Crystal & Case & Functional & Remark & Result \\
\hline
fcc Rh(111) / Mo-terminated A15 Mo3Si(001) junction & bottom-up sequence, lattice matching 15:4 (surface cells), largest strain 1.4%, in-plane rotation of close-packed rows 14° per successive crystal & DFT (r2SCAN) & this method missed its lab check; an idealized interface; it has moments that may be an artifact & work of adhesion between lower rhodium and upper Mo$_3$Si 5.08 J/m2 \\
Si-terminated fluorite CoSi2(111) / 4 atomic planes of bcc Mo(110) / Si-terminated fluorite CoSi2(111) junction & written from the bottom layer up, lattice-matched with 8:15:8 surface cells, strains up to 3%, close-packed rows misoriented by 5° at the lower interface and 5° at the upper, upper lead in the same crystal orientation as the lower & DFT (PBEsol) & the same calculation in r2SCAN missed its lab check; an idealized interface & adhesion energy W$_{ad}$ between the Mo film and the top CoSi$_2$ 3.85 J/m2 \\
the hcp Ru(0001) / 2 atomic planes of bcc Mo(110) / hcp Ru(0001) junction & listed from the bottom up, matched at 15:14:15 surface cells, strained by up to 1.8%, each crystal's close-packed rows turned from the last one's by 11° then 11° & RPBE & the same calculation in r2SCAN missed its lab check; an idealized interface & work of adhesion between the Mo and the upper Ru 4.21 J/m2 \\
coincidence interface of Cu(111) with C-terminated 3C-SiC(-1-1-1) & 13:9 surface unit cells, twist angle 13.9°, in-plane strain in SiC of -1.4% and -1.4% & r²SCAN+rVV10 & the same calculation in r2SCAN missed its lab check; an idealized interface & work of adhesion 3.66 J/m2 \\